Calculations on Cd2Zn2S3Se (P3m1) with PBE yield a direction-averaged hole mass mh (harmonic mean) of 0.319 m_e. With PBE, we obtain for cubic perovskite PbSnO₃ (Pm3̄m, #221) (at 3 GPa) a lattice constant a of 4.088 Å, a calculated density of 9.085 g/cm^3, a nearest-neighbor distance averaged over all atoms of 2.214 Å, a smallest first-neighbour distance of tin of 2.044 Å, a first-shell Sn bond distance (max.) of 2.044 Å and a relative change in volume ΔV/V0 of -1.910 %. When PbSnO3 (phase not stated) at ambient pressure is measured, the density is 8.1 g/cm³. Calculations on monoclinic HfPtSe₄ (P2/m, #10) (-0.8% biaxial strain in the (100) plane) with MACE-MPA-0+D3(BJ) (machine-learned potential) yield a total energy per atom referenced to zero strain of 0.812 meV per atom and an average in-plane stress (σxx + σyy)/2 (tensile > 0) of -0.713 GPa. Calculations on monoclinic InGa₅PAs₅ (Cm, #8) (+1.5% biaxial strain in the (010) plane) with MACE-MPA-0+D3(BJ) (machine-learned potential) yield a total energy per atom referenced to zero strain of 4.314 meV per atom and an average in-plane stress (σxx + σyy)/2 (tensile > 0) of 1.956 GPa. With PET-OMAD-S (machine-learned potential), we obtain for rhombohedral Ta₃MoO₆ (R3, #146) a mean atomic volume of 11.1 Å³ per atom. With PET-OMat-S (machine-learned potential), we obtain for tetragonal TlAlF₄ (I4/mcm, #140) (+1.5% biaxial strain in the (110) plane) a total energy per atom referenced to zero strain of 2.376 meV per atom and an average in-plane stress (σxx + σyy)/2 (tensile > 0) of 1.659 GPa. With HSEsol, we obtain for orthorhombic K₂BiSbF₁₂ (Cmmm, #65) a calculated direct band gap of 5.216 eV. With r2SCAN, we obtain for tetragonal V₃PdCu₃Mg (P4mm, #99) (remark: doubtful: the average over energy may be far from the value at the Fermi level itself, and can even change the other way) a D(E) averaged from about 0.2 eV below to about 0.2 eV above EF of 0.536 states/eV per atom.